Computed values

wurtzite GaN (space group P63mc), Li on Ga's site next to a vacancy of N, charge -1, atom: Li with 3 N at 1.95 Å, part of the defect / PBEsol ΔSCF on r2SCAN geometries (remark: such values missed their lab check, which had only other elements) / Li 1s binding energy minus that of lithium substituting for gallium in charge state -2: 0.94 eV